First-principles data

CoIrB2 in P-6m2
functional: PBEsol
ρ(300 K) for 8 nm × 8 nm wire: 16.3 micro-ohm cm

ZrTaCN in P4/mmm
functional: PBEsol
ρ(300 K) for 8 nm × 8 nm wire: 21.4 micro-ohm cm

SrRh2B2 in I4/mmm
functional: PBEsol
ρ(300 K) for 8 nm × 8 nm wire: 47.0 micro-ohm cm

LuAl2Si2 in P-3m1
functional: PBEsol
ρ(300 K) for 8 nm × 8 nm wire: 17.2 micro-ohm cm

KZn4SnAs2 in P-6m2
functional: PBEsol
ρ(300 K) for 8 nm × 8 nm wire: 52.9 micro-ohm cm

ZrSiTe in P4/nmm
functional: PBEsol
ρ(300 K) for 8 nm × 8 nm wire: 82.0 micro-ohm cm

BaOs2As2 in I4/mmm
functional: PBEsol
ρ(300 K) for 8 nm × 8 nm wire: 57.7 micro-ohm cm

ThB2C in Pmma
functional: PBEsol
ρ(300 K) for 8 nm × 8 nm wire: 29.0 micro-ohm cm